Q: What does DFT-r2SCAN give for Ba$_5$Ge$_2$N$_6$ in P2$_1$2$_1$2$_1$, no. 19?
A: The shear elastic modulus is 23 GPa and the Young's modulus E is 62 GPa.

Q: What does DFT-r2SCAN give for Ti2GaSb3 in P-4m2?
A: The shear elastic modulus is 72 GPa and the Young's modulus E is 174 GPa.

Task: estimate the DFT-PBEsol result for rock-salt ThN in Fm-3m.
Answer: shear elastic modulus 91 GPa and Young's modulus E 237 GPa

Q: What does DFT-r2SCAN give for Mg$_{15}$NbSi$_{16}$O$_{48}$ in Cm, no. 8?
A: The shear elastic modulus is 95 GPa and the Young's modulus E is 249 GPa.

Task: estimate the r2SCAN+rVV10 result for NaTl(SO$_4$)$_2$ in C2/m, no. 12.
Answer: shear elastic modulus 24 GPa and Young's modulus E 60 GPa

Task: estimate the DFT-r2SCAN result for ReMnIr$_6$ in P4/mmm, no. 123.
Answer: shear elastic modulus 212 GPa and Young's modulus E 522 GPa

Q: What does DFT-r2SCAN give for ZrNi$_2$B$_2$ in I4/mmm, no. 139?
A: The shear elastic modulus is 152 GPa and the Young's modulus E is 378 GPa.

Q: What does DFT-r2SCAN give for Cu$_2$Al$_2$TeS$_3$ in C2, no. 5?
A: The shear elastic modulus is 35 GPa and the Young's modulus E is 90 GPa.